Computed values

Formula & Case & Theory & Remark & Result \\
\hline
sinoite (N$_{2}$OSi$_{2}$) & Zn at the Si position, charge 0, spin 1, about C1 symmetry, nucleus: Si with 1 O at 1.62 Å and 3 N at 1.71 to 1.74 Å, 1.74 Å from the atom with the most spin, mean of 2 alike & DD-PBE0 on HSE06 geometries & - & local spin population from Voronoi analysis 0.001 electrons \\
MgCp2 adsorbed on fluorinated α-Al2O3(0001), with 15.3 bridging F per nm² & coverage 0.73 per nm², intact & r2SCAN+rVV10 & not checked against measurements & adsorbate binding energy E$_{b}$ (more negative = stronger binding) -0.40 eV \\
CH$_{3}$CCHC(CH$_{2}$)O* → CH$_{3}$CCHCCH$_{2}$* + O* on Al/Co-terminated CoAl(110) & - & rev-vdW-DF2 & not checked against measurements & reaction energy at infinite separation of the adsorbed species -0.65 eV \\
single N-for-O substitution in an amorphous oxide with cation composition In:Ga:Zn = 10:1:1 & at an O site originally bonded to In at 2.09 Å, In at 2.15 Å, In at 2.18 Å, Fermi level at the conduction band minimum, against ½N2 and ½O2 & HISS & a learned potential made the glass; not checked against measurements, and a related check on crystals missed; a single hole may be bound too weakly; one site in one model & defect formation energy E^f[X^q] for q = 0 4.59 eV \\
amorphous HfO2 with 6.7 OH per nm² & reaction O-H* + HfI4 → O-HfI3* + HI at a full inhibitor layer of aniline (bound by aniline + OH* → C6H6N* + H2O; 4.2 per nm²), 1.19 nm² cell, gas at 10 Pa & transition-state theory on optB88-vdW//r2SCAN+rVV10 & not checked against measurements; a higher saddle may lie on the way; one patch of a glass that a learned potential made; other bonds change too; with estimated vibrations & base-10 logarithm of the per-site net rate in s⁻¹ at 150 °C, assuming no competing reactions -26.5; base-10 logarithm of the per-site net rate in s⁻¹ at 250 °C, assuming no competing reactions -21.8; base-10 logarithm of the per-site net rate in s⁻¹ at 350 °C, assuming no competing reactions -18.6 \\
H-covered Si(001)-2×1, with its top three layers of Ge & reaction H* + H* → H2(g) (recombinative desorption; both atoms leave one Ge atom) with both atoms from the first of two neighbouring top atoms that aren't dimerised (GeH-H and GeH-H), 2.36 nm² cell & ωB97M-V//r2SCAN+rVV10 & r2SCAN+rVV10 missed its lab check on barriers & ΔE‡ 1.83 eV; E$_{b}$,rev referenced to the adsorbed products 0.62 eV \\
ZnO (P63mc) with F on 2.78% of the O sites (1.2×10²¹ cm⁻³) & periodic array of neutral dopants, at the undoped r2SCAN lattice, no spin-orbit coupling & HSE06 on r2SCAN geometries & this method missed its lab check & calculated Δ(E$_{C}$ − E$_{V}$) on doping for the host-like band edges -0.166 eV \\
the gas-phase dissociative electron attachment e⁻ + AsBr → As⁻ + Br & - & r2SCAN-D4//ωB97X-D3(BJ) & not checked against measurements & thermochemical threshold E$_{th}$(0 K) 1.96 eV \\
SiCl$_{4}$ adsorbate on the Co/Si-terminated CoSi$_{2}$(110) facet & - & RPBE//rev-vdW-DF2 & the same calculation in rev-vdW-DF2 missed its lab check & adsorption energy ΔE$_{ads}$ (exothermic negative) 0.26 eV; ΔE$_{f}$ (vs. HCl(g), SiH$_{4}$(g), H$_{2}$(g)) -2.49 eV \\
the gas-phase dissociative electron attachment e⁻ + TaF5(PMe3) → TaF4(PMe3) + F⁻ & - & PBE0-D3(BJ)//ωB97X-D3(BJ) & not checked against measurements & thermochemical threshold E$_{th}$(0 K) 2.87 eV \\
a-InGaZnO (In:Ga:Zn = 3:2:1) & In atom (neighbours O at 2.08, 2.14, 2.16, 2.16 and 2.25 Å; nearest metal Zn at 3.07 Å; 4.17 Å from the defect) at an O vacancy holding one H (charge 0; as H on metal; the missing O was bonded to 1 In, 1 Ga and 1 Zn; nearest metals Zn at 1.9 Å, Ga at 1.9 Å, In at 2.2 Å, Ga at 3.3 Å and Ga at 3.8 Å) & r2SCAN meta-GGA & not checked against measurements; a learned potential made the glass; this method's Ga and In couplings were 30 to 70% too small in two measured radicals; the isotropic part lacks core polarization; this form is never the stable one in HSE06 & isotropic ¹¹⁵In HFCC 131 MHz; smallest-magnitude eigenvalue of the In-115 hyperfine matrix 128 MHz; principal value of A(¹¹⁵In) with the second-largest magnitude 128 MHz; ¹¹⁵In HFCC (largest-magnitude principal component) 138 MHz \\
RhCl(CO)$_{2}$* + O* → RhCl(CO)* + CO$_{2}$* on Rh(111) & - & optB88-vdW//rev-vdW-DF2 & this method puts whole depositions too far uphill & reaction energy at infinite separation of the adsorbed species 0.48 eV \\